First-principles data

We ran AM05 on the Ag_{Mg} defect in geikielite (magnesium metatitanate) in R-3 (1 in 8) and found that its total spin magnetic moment of the cell is 0.999 μ_B and its largest single-site spin moment (m_max) is 0.399 μ_B.
When the neutral V_{Y} defect (site 3 of 3) in Y6ScAlN8 in R-3m (48-atom cell) is calculated with TM (remark: doubtful: the moment doesn't fit the electron count, so bands are partly filled on this k-mesh), the total spin magnetic moment of the cell is 1.476 μ_B and the largest single-site spin moment (m_max) is 0.386 μ_B.
We ran MS-B86bl on the neutral F_{i} defect in Mg2Zn2S3Te in P3m1 (32-atom cell) (remark: doubtful: the moment doesn't fit the electron count, so bands are partly filled on this k-mesh) and found that its total spin magnetic moment of the cell is 0.556 μ_B and its largest single-site spin moment (m_max) is 0.121 μ_B.
When the neutral V_{Br} defect in RbGeSbBr6 in P312 (27-atom cell) is calculated with AM05, the total spin magnetic moment of the cell is 1 μ_B and the largest single-site spin moment (m_max) is 0.553 μ_B.
When the Nb_{Si} defect in magnesium metasilicate post-perovskite in Cmcm (1 in 12) is calculated with MGGAC, the total spin magnetic moment of the cell is 1.005 μ_B and the largest single-site spin moment (m_max) is 0.739 μ_B.
We ran PBEsol on the neutral V_{H} defect (site 2 of 2) in K4H3F in I4/mmm (32-atom cell) and found that its total spin magnetic moment of the cell is 1 μ_B and its largest single-site spin moment (m_max) is 0.011 μ_B.
We ran PBEsol on the As_{S} defect (site 1 of 3) in La3CrAlS7 in P63 (1 in 14) (remark: doubtful: the moment doesn't fit the electron count, so bands are partly filled on this k-mesh) and found that its total spin magnetic moment of the cell is 6.5 μ_B and its largest single-site spin moment (m_max) is 2.838 μ_B.
When the Ru_{Zn} defect in hexagonal zinc(II) selenide (1 in 18) is calculated with DD-r2SCANH (remark: doubtful: a missing or small moment may come from starting with too little spin, or none), the total spin magnetic moment of the cell is 2 μ_B and the largest single-site spin moment (m_max) is 1.455 μ_B.